Calculated properties

| crystal | symmetry | system | method | remark | result |
|---|---|---|---|---|---|
| tetragonal TiSiP | #129 | uniaxial strain ε = +1.5% along [110] | WC | - | average DOS within approximately ±0.2 eV of the Fermi level 0.368 states/eV per atom |
| cubic Sc2GeSe4 | #227 | - | SevenNet-0 (machine-learned potential) | - | bulk modulus B_0 42 GPa |
| orthorhombic CuCo | #51 | - | TM | - | average DOS within approximately ±0.2 eV of the Fermi level 0.745 states/eV per atom; ⟨v_F⟩ 3.191 10⁵ m/s; spin polarisation of the electronic states near the Fermi level -56.27 %; largest local spin magnetic moment μ_spin 1.735 μ_B |
| rhombohedral WCu4 | #166 | - | DFT (PBEsol) | - | min. optical phonon freq. at Γ (imag. as negative) 63.27 cm⁻¹ |
| CdBr2 | - | two-dimensional (2D) nanosheet, uniaxial ΔL/L_0 = -1% along the in-plane direction orthogonal to a shortest lattice vector | BLYP | without LO-TO splitting | highest-frequency Γ mode without LO–TO splitting 162 cm⁻¹ |
| rhombohedral Mg2Ir3Ga | #166 | - | HSE06 hybrid DFT | - | bulk modulus B_0 179 GPa |
| γ-Ca2SiO4 | - | - | r2SCAN meta-GGA | - | calculated band gap 4.75 eV |
| monoclinic C2H4N4 | #14 | under an applied pressure of 1.5 GPa | CHGNet 0.3.0+D3(BJ) (machine-learned potential) | without LO-TO splitting | highest-frequency Γ mode without LO–TO splitting 3103 cm⁻¹ |
| Ge6SnSe8 | R-3 | +1.2% shear strain between [1-100] and [0001] | BEEF-vdW | - | calculated band gap 0.46 eV |
| triclinic C12H10Cl2ZnN2O4 | #2 | in the unit cell of C12H10Cl2HgN2O4 | DD-r2SCANH | - | calculated band gap 5.70 eV |
| orthorhombic SrYMg4Pd2 | #38 | - | MACE-MPA-0 (machine-learned potential) | - | Hill-averaged shear modulus G_H 23.05 GPa; VRH-averaged elastic modulus E 59.85 GPa; Poisson's ratio (Hill) 0.298; longitudinal acoustic velocity (polycrystalline average) 4.332 km/s; polycrystalline shear wave velocity 2.323 km/s; θ_D from elastic constants 269.1 K |
| Fe5Ni4Si3 | Imm2 | - | r2SCAN meta-GGA | - | density 7.466 g cm⁻³; average nearest-neighbor distance 2.421 Å; length of lattice vector a 3.976 Å; lattice constant b 11.92 Å; c-axis lattice parameter 5.617 Å; avg. NN distance at the Ni site (8 neighbors) 2.432 Å |
| orthorhombic Co4CP | #70 | - | SG4 | - | average DOS within approximately ±0.4 eV of the Fermi level 0.869 states/eV per atom |
| trigonal Fe3Co2Mn | #164 | - | DFT (PBEsol) | - | net spin moment 2.07 μ_B/atom |
| cubic ReNiSn | #215 | under an applied pressure of 15 GPa | DFT (PBEsol) | - | net spin moment 0.00 μ_B/atom |
| β-TeO2 | - | (001) in-plane biaxial strain of -1.5% | MACE-MPA-0+D3(BJ) (machine-learned potential) | - | strain energy 2.050 meV atom⁻¹; average in-plane stress (σ_xx + σ_yy)/2 (tensile > 0) -1.401 GPa |
| monoclinic Mg3Zn4Te7 | #8 | in the unit cell of Cd3Zn4Te7 | DFT (PBEsol) | - | bulk modulus B_0 42 GPa |
| rhombohedral SiCl3 | #148 | under an applied pressure of 0.5 GPa | rev-vdW-DF2 | - | optical absorption threshold at 10 per micron 5.104 eV; R(589 nm) 9.451 %; n at 589 nm 1.888; 589 nm extinction coefficient 0.000; n at 193 nm 2.190; 193 nm extinction coefficient 0.456 |
| L11 PtCu | #166 | uniaxial strain ε = -1.5% along [11-20] | r2SCAN meta-GGA | - | average DOS within approximately ±0.2 eV of the Fermi level 0.385 states/eV per atom; ⟨v_F⟩ 8.183 10⁵ m/s; strain energy 2.881 meV atom⁻¹; stress along the uniaxial loading direction (positive for tension) -4.415 GPa |
| orthorhombic InAl5P6 | #21 | (001) in-plane biaxial strain of -2.25% | r2SCAN meta-GGA | - | length of lattice vector a 5.412 Å; lattice constant b 16.25 Å; c-axis lattice parameter 5.662 Å; density 2.906 g cm⁻³; average nearest-neighbor distance 2.365 Å; shortest P–neighbor distance in the first coordination shell 2.347 Å |
| tetragonal Rh2Pd2SbAs | #99 | uniaxial strain ε = -2% along [110] | DFT (PBEsol) | - | average DOS within approximately ±0.2 eV of the Fermi level 0.153 states/eV per atom; strain energy 4.128 meV atom⁻¹; stress along the uniaxial loading direction (positive for tension) -4.180 GPa |
| tetragonal FePt2Rh | #119 | - | r2SCAN meta-GGA | - | average DOS within approximately ±0.2 eV of the Fermi level 0.934 states/eV per atom; ⟨v_F⟩ 2.941 10⁵ m/s; spin polarisation of the electronic states near the Fermi level -2.32 %; largest local spin magnetic moment μ_spin 3.425 μ_B |
| monoclinic Au3Ni4In2 | #12 | (001) in-plane biaxial strain of +1% | r2SCAN+SOC | - | average DOS within approximately ±0.2 eV of the Fermi level 0.541 states/eV per atom |
| monoclinic Ga4Se3S | #8 | ordered Cm structure with 44% unlike-atom pairs | r2SCAN+D3(BJ) | - | ΔH_f -0.72 eV/atom |
| tetragonal Ag5Ga4 | #139 | - | r2SCAN meta-GGA | - | average DOS within approximately ±0.2 eV of the Fermi level 0.296 states/eV per atom |
| Be4FePb | F-43m | - | DFT (PBEsol) | - | ΔH_f 0.24 eV/atom |
| tetragonal TiMnPt2 | #123 | - | LDA (VWN) | - | calculated band gap 0.00 eV |
| tetragonal Sc4PdAg3 | #123 | - | PET-OMAD-S (machine-learned potential) | without LO-TO splitting | highest-frequency Γ mode without LO–TO splitting 238 cm⁻¹ |
| hexagonal FeNi7 | #187 | - | MACE-MPA-0 (machine-learned potential) | - | ΔH_f -0.03 eV/atom |
| tetragonal La2ScAg | #139 | - | RPA@r2SCAN | doubtful: it includes the strain energy of another functional's geometry | ΔH_f -0.05 eV/atom |
| perovskite-type Mn4C | #221 | uniaxial strain ε = +1.2% along [001] | DFT (PBEsol) | doubtful | net spin moment 0.02 μ_B/atom |
| rhombohedral AuNiF6 | #148 | - | r2SCAN+rVV10 | - | average DOS within approximately ±0.4 eV of the Fermi level 0.340 states/eV per atom; spin polarisation of the electronic states near the Fermi level -97.64 %; largest local spin magnetic moment μ_spin 1.751 μ_B |